compound; symmetry; functional; remark; result
rhombohedral Bi6TeO12; R-3; SevenNet-l3i5 (machine-learned potential); -; "shear modulus (Hill average) 29.35 GPa; Young's modulus (Hill average) 78.89 GPa; elastic constant C11 111.8 GPa; elastic constant C12 59.79 GPa; elastic constant C13 61.63 GPa; elastic constant C33 189.7 GPa"
rhombohedral Sr3Cr2N8; R-3m; DFT (r2SCAN); -; "density 4.009 g/cm³; mean distance to the nearest neighbour 1.931 Å; lattice constant a 5.702 Å; lattice constant c 21.14 Å; mean distance from the N site to its first shell of neighbours 1.722 Å"
tetragonal Sr2RuSnO6; P4/mmm; SevenNet-l3i5 (machine-learned potential); without LO-TO splitting; top optical phonon 722 cm-1
cubic Mg6PbO8; Fm-3m; DFT (PBEsol); -; volume 11 Å³/atom